Computed values

Formula  Method  Remark  Further energy gain over its best ordinary site (at a site where it displaces an atom of the sheet, at coarser settings) [eV]
one C atom on free-standing pristine monolayer 1H-MoS2  r2SCAN+rVV10  not checked against measurements  1.74